{"formula": "NbAlCo4", "sg": "F-43m, #216", "xc": "PET-OMat-S (machine-learned potential)", "volume [Å³ per atom]": 12.2}
{"formula": "Sn3As2SeS5", "sg": "P1", "xc": "PET-OMat-S (machine-learned potential)", "volume [Å³ per atom]": 26.5}
{"formula": "Ba3Ca", "sg": "Pm-3m", "xc": "HSE06", "volume [Å³ per atom]": 62.1}
{"formula": "InPbSb", "sg": "P63mc, #186", "xc": "rSCAN", "volume [Å³ per atom]": 32.1}
{"formula": "BaCu2AlS4", "sg": "I-42m", "xc": "vdW-DF-C09", "volume [Å³ per atom]": 20.6}
{"formula": "Sr3PbSe4", "sg": "Pmmm, #47", "xc": "PBEsol", "volume [Å³ per atom]": 29.5}
{"formula": "Pt3RhCu2Al6", "sg": "I4mm, #107", "case": "+1% biaxial strain in the (001) plane", "xc": "HSE06", "volume [Å³ per atom]": 14.0}
{"formula": "CuAuBi3", "sg": "P21/m", "xc": "PET-OMat-S (machine-learned potential)", "volume [Å³ per atom]": 26.0}
{"formula": "Zn5HgO6", "sg": "C2/m, #12", "xc": "r²SCAN+D3(BJ)-ATM", "volume [Å³ per atom]": 10.5}
{"formula": "Ru2NiGa3", "sg": "P4/mmm", "xc": "PET-OMat-S (machine-learned potential)", "volume [Å³ per atom]": 13.4}
{"formula": "In6P5Sb", "sg": "C222, #21", "xc": "r2SCAN", "volume [Å³ per atom]": 27.2}
{"formula": "TiVPd2Si4", "sg": "P4/mmm, #123", "xc": "LAK", "volume [Å³ per atom]": 14.0}
{"formula": "BeZnPb2SbPAs2", "sg": "P1", "xc": "PBEsol", "volume [Å³ per atom]": 25.2}
{"formula": "SrGa4S7", "sg": "C2/c, #15", "xc": "PBEsol", "volume [Å³ per atom]": 24.0}
{"formula": "Ru5Al", "sg": "P-6m2, #187", "xc": "OFR2", "volume [Å³ per atom]": 13.5}
{"formula": "HfSSe", "sg": "P21/m, #11", "xc": "r²SCAN+rVV10", "volume [Å³ per atom]": 24.0}
{"formula": "KCaAs", "sg": "P4/nmm", "xc": "PBEsol+D3(BJ)", "volume [Å³ per atom]": 30.7}
{"formula": "VCr2", "sg": "Fd-3m", "xc": "r2SCAN", "volume [Å³ per atom]": 12.3}
{"formula": "InSbS3", "sg": "Cmc21", "xc": "MACE-MPA-0+D3(BJ) (machine-learned potential)", "volume [Å³ per atom]": 23.8}
{"formula": "BaMg2N2", "sg": "P-3m1, #164", "case": "at 9 GPa", "xc": "PET-OMat-S+D3(BJ) (machine-learned potential)", "volume [Å³ per atom]": 14.4}
{"formula": "BaNiPF", "sg": "P4/nmm, #129", "xc": "WC", "volume [Å³ per atom]": 18.2}
{"formula": "Cu3Ge", "sg": "Pm-3m, #221", "xc": "vdW-DF3-opt2", "volume [Å³ per atom]": 12.5}
{"formula": "Lu3MoO6", "sg": "R-3", "xc": "PBEsol", "volume [Å³ per atom]": 13.2}
{"formula": "rock-salt HfC", "xc": "HSE06", "volume [Å³ per atom]": 12.5}